DD-RSH-CAM run on Zn2SnO4 (space group #91), As_O, on the 8d site with 3 Zn + 1 Sn neighbours at a mean 2.04 Å (remark: a lower state may be missing; an unsure finite-size correction; the carriers may be the host's own; a charge may not be stable; the host's gap may be too wide; this method missed its lab check) finished: transition level above valence band (+7/+5) = 1.27 eV, transition level below conduction band (+7/+5) = 3.51 eV
rev-vdW-DF2 run on supported Ta5 cluster on low-cristobalite SiO2(101) covered with OSiMe3 at 2.4 groups/nm² and OH at 2.4 groups/nm², lowest form found, unreacted with the surface (remark: the same calculation in r2SCAN+rVV10 missed its lab check; may include a change of the surface itself; an atom lies within the surface; rests on an intact structure that is metastable against reacting with the surface; a cluster reacted with the surface in this method; the flat form isn't level) finished: energy per atom relative to the bulk metal = 3.14 eV, binding energy per atom against free atoms (positive if bound) = 5.12 eV, energy to split into adsorbed clusters of 3 and 2 atoms = 7.03 eV
RPBE on r2SCAN geometries run on ScAl (space group Pm-3m), Ag migration by the vacancy mechanism, on Sc's site, paired with a vacancy of Sc (remark: the same calculation in r2SCAN missed its lab check; the whole cell distorts, so it may depend on the cell's size; an upper bound) finished: activation energy of diffusion at a fixed vacancy concentration = 1.29 eV
r2SCAN+rVV10 run on non-crystalline As2Se3, reaction As-Se + H2 → As-H + H-Se of one molecule with one As-Se bond, mean over 3 typical bonds (remark: this method missed its lab check on reaction energies; a learned potential made the glass; many such bonds gave no path; at some sites the attacked bond doesn't fully break) finished: reaction energy (from the free gas and the empty glass, negative if favourable) = 0.61 eV